Simulation summary

## Co4Ni15Al (P4/mmm)
r2SCAN results
Bader partial charge averaged over Co sites: 0.24 e
Bader partial charge averaged over Ni sites: -0.20 e
Bader partial charge averaged over Al sites: 2.05 e

## gallium selenide monolayer in contact with rhenium(0001)
r2SCAN+rVV10 results
E_vac(with sheet) − E_vac(without sheet): -1.104 eV

## C3H3KO3 (P21/c), electrons
r2SCAN + SOC results
peak τ-scaled power factor σS²/τ at 300 K: 5.1 ×10¹⁰ W/(m K² s)
peak τ-scaled power factor σS²/τ at 600 K: 9.6 ×10¹⁰ W/(m K² s)
peak τ-scaled power factor σS²/τ at 900 K: 12 ×10¹⁰ W/(m K² s)

## Ba2AgAu2 (Immm), recoil-free γ-ray resonance absorption by gold-197
r2SCAN results
Au quadrupole splitting: 2.42 mm/s
electric field gradient Vzz at Au: 22.8 ×10²¹ V/m²
gold electric field gradient (EFG) asymmetry parameter: 0.02

## kieserite (MgSO4·H2O), temperature: 300 K
r2SCAN results
κL along a in a single 100 nm grain: 5.2 W/m-K
lattice thermal conductivity κL of an individual 100 nm crystallite along the b axis: 4.6 W/m-K
single-grain lattice thermal conductivity κl (c axis, 100 nm grain): 4.0 W/m-K

## amorphous Cu56Ca32B12
r2SCAN results
remark: a learned potential made the glass; the density missed its lab check
mean coordination by solid-angle shells: 11.057
mean bond length by solid-angle shells: 2.886 Å

## Cu2HgGeTe3S (Cm)
r2SCAN+rVV10 results
√⟨u²⟩ per Cartesian component for Cu at 298 K: 0.135 Å
√⟨u²⟩ per Cartesian component for Hg at 298 K: 0.153 Å
√⟨u²⟩ per Cartesian component for Ge at 298 K: 0.102 Å
√⟨u²⟩ per Cartesian component for Te at 298 K: 0.109 Å
√⟨u²⟩ per Cartesian component for S at 298 K: 0.108 Å

## TaO2 (I4_1/a)
r2SCAN + SOC results
remark: The undoped crystal's own electrons and holes change the coefficient by 10 μV/K or more up to 10¹⁹ per cm³ at 600 K and up to 10²⁰ at 900 K, and the second set's often at heavier doping and lower temperature too. Those values, of which some even have their sign reversed, hang on the gap, and on giving electrons and holes the same relaxation time. r2SCAN usually makes a gap too narrow. HSE06 gives these bands a gap of 1.32 eV; The holes are so heavy that they may hop rather than move in bands, which the calculation assumes
thermoelectric power of the undoped crystal at 300 K with density-of-states scattering: -348 uV/K

## PuPt4Au (F-43m), recoil-free γ-ray resonance absorption by gold-197
r2SCAN results
Au quadrupole splitting: -0.15 mm/s
electric field gradient Vzz at Au: -1.38 ×10²¹ V/m²
gold electric field gradient (EFG) asymmetry parameter: 0.00

## Ba4LaRu3O12 (Cm)
r2SCAN results
asymptotic Curie temperature: -326 K

## HfCoNiPt (Pmmm)
r2SCAN results
electric field gradient Vzz at Ni: 0.13 ×10²¹ V/m²
absolute value of eQV_zz/h at the nickel nucleus: 0.524 MHz
Ni NQR frequency ν_NQR (highest line): 0.289 MHz

## CaSb2Te4 (R-3m), holes in the valence band
HSE06 + SOC results
thermoelectric power at 300 K and a carrier density of 1e+21 cm⁻³: 18 uV/K

## YMoB4 (Pbam), holes in the valence band
HSE06 + SOC results
thermoelectric power at 900 K and a carrier density of 1e+18 cm⁻³: -4 uV/K

## PbFI on PbI2
r2SCAN+rVV10 with HSE06 band edges results
remark: this method failed a lab check: barrier for holes
band offset VBM(PbI2) − VBM(PbFI): 0.104 eV

## AuPa(PO4)2 (C2/m)
r2SCAN results
electric field gradient Vzz at Au: -33.2 ×10²¹ V/m²
gold electric field gradient (EFG) asymmetry parameter: 0.30
absolute value of eQV_zz/h at the gold nucleus: 440 MHz
Au NQR frequency ν_NQR (highest line): 223 MHz

## LaS2 (Pnma)
HSE06 + SOC results
600 K conductivity-to-relaxation-time ratio (undoped): 2.4e-05 ×10¹⁸ per Ω m s

## ZnMn2O6 (P-31m)
r2SCAN+U results
44 component of the elastic stiffness tensor in Voigt notation: 19.6 GPa

## Au2InGa (C2/m), recoil-free γ-ray resonance absorption by gold-197
r2SCAN results
Au quadrupole splitting: -0.14 mm/s
electric field gradient Vzz at Au: -1.26 ×10²¹ V/m²
gold electric field gradient (EFG) asymmetry parameter: 0.72

## antiperovskite Fe3SnC
r2SCAN + SOC results
orbital moment μL of Fe with magnetisation parallel to [111]: 0.057 μB

## FeNiRh4In2 (P4/mmm)
r2SCAN results
worst-axis ρ0λ: 30.3 ×10⁻¹⁶ Ω m²
spin polarisation of the current: 89 %

## La4SnSb (C2/c)
r2SCAN results
shortest La–La distance: 3.13 Å
shortest Sn–Sn distance: 3.27 Å
shortest La–Sn bond length: 3.32 Å
shortest La–Sb bond length: 3.35 Å

## perovskite CaSnO3, vanadium incorporated on the tin sublattice, under the most favorable growth conditions for the defect
r2SCAN with HSE06 band edges results
formation energy (EF = Eg/2): -0.08 eV

## iridium contact on InAlAs2(110)
r2SCAN results
energy per unit interface area: 0.93 J/m²

## La6RhBr10 (P-1)
r2SCAN+rVV10 results
shortest La–Rh bond length: 2.75 Å
shortest La–Br bond length: 2.94 Å

## GaAl3N4 (P-43m)
r2SCAN results
remark: signs depend on the cell's orientation
bare electronic contribution to r41: -0.24 pm/V

## Ba8Pt2Ag3 (C2/m)
r2SCAN results
electric field gradient Vzz at Pt: 4.77 ×10²¹ V/m²
platinum electric field gradient (EFG) asymmetry parameter: 0.89

## Zr3Fe (C2/m)
r2SCAN results
minimum spin-wave velocity: 19 km/s

## CaMgAuAl (Cmc2_1), recoil-free γ-ray resonance absorption by gold-197
r2SCAN results
Au quadrupole splitting: 2.42 mm/s
electric field gradient Vzz at Au: 22.7 ×10²¹ V/m²
gold electric field gradient (EFG) asymmetry parameter: 0.17

## InCrSbO6 (P4_2nm)
r2SCAN + SOC results
MAE per unit volume: 0.031 MJ/m³
magnetic anisotropy energy (MAE): 0.020 meV per magnetic atom

## Zr2Ir2Zn (Immm)
r2SCAN results
electric field gradient Vzz at Ir: 29.0 ×10²¹ V/m²
iridium electric field gradient (EFG) asymmetry parameter: 0.86

## BaMnPtO6 (P312)
r2SCAN results
√⟨u²⟩ per Cartesian component for Ba at 298 K: 0.098 Å
√⟨u²⟩ per Cartesian component for Mn at 298 K: 0.076 Å
√⟨u²⟩ per Cartesian component for Pt at 298 K: 0.071 Å
√⟨u²⟩ per Cartesian component for O at 298 K: 0.097 Å

## Cr2NiRh5 (I4/mmm)
r2SCAN + SOC results
orbital moment μL of Cr for spins parallel to the c axis: -0.001 μB